Compound; Space group; Theory; Density of states within about 0.4 eV of the Fermi level [states/eV per atom]; Spin polarisation near the Fermi level [%]; Largest spin moment on one atom [μB]
Ni8Au; I4/mmm, no. 139; LDA; 1.620; -57.65; 0.579